First-principles data

TiCoAgCu (space group P4mm)
functional: r²SCAN+rVV10
formation energy: 0.0 eV/atom

ZrTi2AgN (space group P4/mmm)
functional: PET-OMAD-S (machine-learned potential)
formation energy: -0.9 eV/atom

PdAuCuIn (space group Pmmm)
functional: PET-OMat-S (machine-learned potential)
formation energy: -0.3 eV/atom

AuCd-type NbPt
functional: r²SCAN+SOC
formation energy: -0.7 eV/atom

Ca2SiTe4 (space group I-42m)
functional: r2SCAN
formation energy: -0.9 eV/atom

CaMgAu2In2 (space group P-3m1)
functional: HSE06
formation energy: -0.5 eV/atom

In2Al2PAs3 (space group Cm)
functional: PET-OMat-S+D3(BJ) (machine-learned potential)
formation energy: -0.3 eV/atom

TiNb (space group Fd-3m)
functional: RPA@r²SCAN
formation energy: 0.1 eV/atom

Hg7S2Te5 (space group R3m)
functional: PET-MAD-S 1.6 (machine-learned potential)
formation energy: -0.2 eV/atom

Mo3W3Pt2 (space group R32)
functional: PBEsol
formation energy: -0.1 eV/atom

SrNbNO2 (space group Ima2)
functional: MS2
remark: doubtful: it includes the strain energy of another functional's geometry
formation energy: -2.3 eV/atom

ordered Rb2Se0.5S2.5 (space group Cm)
functional: r²SCAN+D4
remark: doubtful: it includes the strain energy of another functional's geometry
formation energy: -1.0 eV/atom